## bare α-Al2O3(0001), surface Al atom (bonded to H and 3 O; 0.6 Å above the adsorbate-free surface's top heavy atom) beside reacted SiH3(NEt2) (split into C4H12NSi (on Al and O) and H (on Al)), coverage 0.73 per nm²
r2SCAN+rVV10 results
remark: other products may be lower
bond length Al-H: 1.59 Å
shortest bond length Al-O: 1.72 Å
longest bond length Al-O: 1.92 Å